Computed values

formula; symmetry; system; method; remark; result
wurtzite gallium nitride; -; fluorine atom occupying a nitrogen lattice site, charge +1, spin 1/2, about Cs symmetry, nucleus: Ga with 3 N at 1.95 Å, with the most spin; PBEsol on HSE06 geometries; "this charge is never the stable one; the isotropic part lacks core polarization"; "isotropic ⁶⁹Ga hyperfine coupling a 1484 MHz; axial ⁶⁹Ga hyperfine coupling b (A∥ = a + 2b) 70.4 MHz"
the sublimation 1/2 Mo2Cl10(s) → MoCl5(g); -; molecular crystal, space group Pnma, 4 formula units per primitive cell; rev-vdW-DF2; "this method missed its lab check on differences between like compounds; the crystal's electronic state is unsure"; change in zero-point energy on sublimation -2.5 kJ/mol
silicon (100) surface, 2×1 dimer reconstruction, with one hydrogen atom on each dimer atom; -; "tricarbonyl(trimethylenemethane)ruthenium adsorbed on a full inhibitor layer of butylphosphonic acid (bound by BuPO3H2 + H* → PC4H10O3* + H2; 5.1 per nm²), less one molecule per cell,, supercell area of 1.18 nm²"; transition-state theory on r2SCAN+rVV10; "not checked against measurements; with estimated vibrations"; "Arrhenius activation energy of molecular desorption (250 °C) 0.51 eV; log10 of the prefactor of molecular desorption in s⁻¹ (250 °C) 17.6; log10 of the rate constant of molecular desorption in s⁻¹ (150 °C) 11.5; log10 of the rate constant of molecular desorption in s⁻¹ (250 °C) 12.7"
an extra Zn atom in amorphous TiO2; -; charge +2, mean over cells; PBEsol on r2SCAN geometries; "not checked against measurements; a learned potential made the glass"; barrier to migrate 10 Å from its lowest site 1.79 eV
a 5-atom Au cluster on hydroxylated α-Al2O3(0001), with 15.3 bridging OH per nm²; -; lowest form found, unreacted with the surface; rev-vdW-DF2; "the same calculation in r2SCAN+rVV10 missed its lab check; a larger cell may hold a lower, longer shape"; "binding energy per atom against isolated adatoms (positive if bound) 1.24 eV; energy to detach one atom as an isolated adatom 1.02 eV; energy per atom relative to the bulk metal 1.32 eV; binding energy per atom against free atoms (positive if bound) 2.06 eV; energy to split into adsorbed clusters of 3 and 2 atoms 1.05 eV"
NH₂ on Mo(110) with 5.3 preadsorbed Cl atoms per nm²; -; A = 1.12 nm²; RPBE//rev-vdW-DF2; the same calculation in rev-vdW-DF2 missed its lab check on clean surfaces; "formation energy (against NH3(g) and H2(g)) -0.32 eV; change in adsorption energy from the clean surface (positive if weaker) 0.42 eV"
amorphous indium zinc oxide with an atomic In:Zn ratio of 2:1; -; "Zn atom (bonded to 4 O; 2.98 Å from the defect) at interstitial H (charge +1; as a hydroxyl; nearest metals In at 2.6 Å, In at 2.6 Å, Zn at 2.7 Å, Zn at 2.8 Å and Zn at 3.0 Å)"; DFT (r2SCAN); "not checked against measurements; a learned potential made the glass; includes a lasting rearrangement of the glass; without the cell's charged background, about 0.2 eV higher per unit of positive charge; with the core hole its sign may differ"; "initial-state Zn 1s binding-energy shift (relative to its element's mean in the defect-free film) -0.06 eV; initial-state Zn 1s binding-energy shift (relative to the same atom without the defect) -0.27 eV"
gas-phase electron-impact dissociative ionization e + FCO → CF⁺ + O + 2e; -; -; PBE0-D3(BJ)//ωB97X-D3(BJ); not checked against measurements; thermochemical threshold energy at 0 K 16.37 eV
nickeline (nickel arsenide); P6₃/mmc; r2SCAN-relaxed structure; DFT (r2SCAN); the lattice has imaginary phonons at 295 K in one or more functionals; "product ρλ of resistivity and mean free path (constant mean free path, along a) 8.89 ×10⁻¹⁶ Ω m²; product ρλ of resistivity and mean free path (constant mean free path, along c) 7.81 ×10⁻¹⁶ Ω m²; product ρλ of resistivity and mean free path (constant mean free path, from the conductivity's mean over directions) 8.50 ×10⁻¹⁶ Ω m²"
intermediate in the aqueous cleavage of the Si-O bond of Si(OSiH3)2(CH3)-OSiH3 (a cluster model of a low-k organosilicate) by H2O2 (keeping its O-O bond); -; "3 further explicit waters, etchant at 1 mol/L, associative path; at this point: adduct"; B3LYP-D4/C-PCM; -; Si-O distance (bond to the leaving group) 1.709 Å
the gas-phase reaction Ir(EtCp)(cod) + H2 → IrH(cod) + EtCpH; -; cod: 1,5-cyclooctadiene; ωB97M-V//PBE0-D3(BJ); not checked against measurements; "reaction enthalpy at 298 K 247.5 kJ/mol; Gibbs energy of reaction at 298 K and 1 bar 222 kJ/mol; Gibbs energy of reaction at 500 K and 1 bar 203 kJ/mol; Gibbs energy of reaction at 700 K and 1 bar 186 kJ/mol"
bond scission in Ni(CO)₄* to give Ni(CO)₃* and CO* on the NiSi(111) slab terminated by Ni and Si and precovered with silicon at 2.6 atoms/nm²; -; A = 1.16 nm²; RPBE//rev-vdW-DF2; "only an estimate, as no saddle converged; the reactant is unbound in this method, so this means little"; activation barrier from the adsorbed reactant 1.13 eV
SiO₂/Si(001) (model 3); -; "regular Si-Si bond with added F (charge -1; 0.4 Å into the Si from the interface; nearest its centre are Si at 0.7 Å, O at 1.1 Å and O at 1.9 Å) in a stack"; PBEsol on HSE06 geometries; "atoms' shifts narrowly missed their lab check; one small model of the interface; the passivant doesn't stay bonded at the defect; the named bond stays whole, and another breaks"; "initial-state Si 2p binding-energy shift caused by the defect (one atom 4.4 Å from the defect's centre, the higher in value of 2 sorts there) -0.18 eV; initial-state Si 2p binding-energy shift caused by the defect (one atom 4.5 Å from the defect's centre) -0.26 eV; initial-state O 1s binding-energy shift caused by the defect (one atom 5.2 Å from the defect's centre) -0.58 eV; initial-state O 1s binding-energy shift caused by the defect (one atom 5.3 Å from the defect's centre) -0.17 eV; initial-state O 1s binding-energy shift caused by the defect (one atom 5.4 Å from the defect's centre) -0.65 eV; initial-state Si 2p binding-energy shift caused by the defect (one atom 6.0 Å from the defect's centre) -0.27 eV"
the gas-phase dissociative electron attachment e⁻ + Ti(GeH3)Cl3 → Ti(GeH3)Cl2 + Cl⁻; -; -; r2SCAN-D4//ωB97X-D3(BJ); not checked against measurements; thermochemical threshold energy at 0 K 0.92 eV
H2S adsorbed on TiN(111), with a full layer of NH in the places of the next N; -; coverage 1.08 per nm², intact; RPA@PBEsol//r2SCAN+rVV10; "not checked against measurements; an idealized termination"; adsorption energy (negative if bound) -0.18 eV
gas-phase reaction Si(NH2)(NMe2)3 → Si(NMe2)3 + NH2; -; -; a collision-limit estimate on PBE0-D3(BJ); not checked against measurements; "log10 of an upper bound on the high-pressure rate constant in s⁻¹ (200 °C) -29.9; log10 of an upper bound on the high-pressure rate constant in s⁻¹ (300 °C) -21.4; log10 of an upper bound on the high-pressure rate constant in s⁻¹ (400 °C) -15.4"